Simulation summary

At the DFT (PBEsol) level, SrCaAsBr [Pmm2] (on the lattice of SrCaAsI) shows a lowest optical phonon at the zone centre (negative if imaginary) of 45.06 cm⁻¹. At the DFT (PBE) level, rhombohedral silver cobaltite [R-3m] ([0001]–[11-20] shear strain: +3%) shows a calculated band gap of 0.37 eV. According to PET-OMat-S (machine-learned potential), hexagonal Hf4AlN3 [P6_3/mmc] has a lowest optical phonon at the zone centre (negative if imaginary) of 35.37 cm⁻¹. At the MS2 level, cubic WIr3 [Pm-3m] shows a calculated band gap of 0.00 eV. According to DFT (PBEsol), monoclinic W3MoSi8 [C2/m] (uniaxial strain ∥ [010]: -0.75%) has a volume of 13.3 Å³/atom. According to DFT (PBE), YAl2N3 [Cm] has a volume of 13.0 Å³/atom. According to DFT (PBE), rhombohedral ZrNbCSi [R3m] has a volume of 15.2 Å³/atom. At the DFT (PBE) level, Sr2ZrTiO6 [I4/m] shows a lattice constant a of 5.682 Å, a lattice constant c of 8.157 Å, a density of 5.175 g/cm³, a mean distance to the nearest neighbour of 2.122 Å, a shortest distance from Zr to its first shell of neighbours of 2.095 Å and a longest distance from Zr to its first shell of neighbours of 2.098 Å.